Calculated properties

Calculations on Ge_{B} (next to 3 P and 1 Sb) in B₃P₂Sb in #44 (1 out of 27) with HSE06 yield a calculated widest gap near the Fermi level of 1.046 eV and a calculated gap between filled and empty levels of 0.000 eV.